Compound  Space group  Theory  Isotropic Eliashberg Tc [K]
Zr4CuSi  I422  isotropic Eliashberg theory in PBEsol  2.0
BaCuSi  P6_3/mmc  isotropic Eliashberg theory in PBEsol  0.9
PaN2  Fm-3m  isotropic Eliashberg theory in PBEsol  1.0
ScMo3B4  Pmm2  isotropic Eliashberg theory in r²SCAN  0.0